OH-terminated SiO2(101) (α-cristobalite, single silanols, 4.9 OH nm⁻²), etch step (*O)SiF2(CH3) + HF(g) + H2O(g) → *OH + H2O(g) + SiF3(CH3)(g) (HF breaking the last Si-O back bond, with H2O as the proton's relay), simulation box with 1.63 nm² in-plane area / HSE06-D3(BJ)//r2SCAN+rVV10 / lowest unoccupied level of the slab (after the step, with any gaseous product gone, relative to vacuum) -1.39 eV